rev-vdW-DF2 gives bromine-site sulfur in Na₄PBr (space group #166) (sublattice concentration 1/4) (remark: doubtful: it includes the strain energy of another functional's geometry) a substitution energy of 0.42 eV. DFT (r2SCAN) gives germanium-site phosphorus (next to 4 Pb) in SnPb₂CGe₂ (space group #156) (P doping level: 25%) a density of states within about 0.4 eV of the Fermi level of 0.277 states/eV per atom. DFT (r2SCAN) predicts that the (001) face of rutile-type ZrO₂ (film thickness 6.5 Å) (remark: doubtful: it includes the strain energy of another functional's geometry) has a surface energy of 1.63 J/m². Experiment gives ZrO2 (monoclinic, P21/c) a mean surface energy of 3.4 J/m² (surface enthalpy, anhydrous surface, averaged over facets, calorimetry on nanoparticles). DFT (PBEsol) gives a (010) thin film of ordered PtGe₀.₅Si₀.₅ (film thickness ~12 Å, plane indexed on the ordered lattice, Pb replacing the outermost Ge atoms) a density of states within about 0.2 eV of the Fermi level of 0.398 states/eV per atom.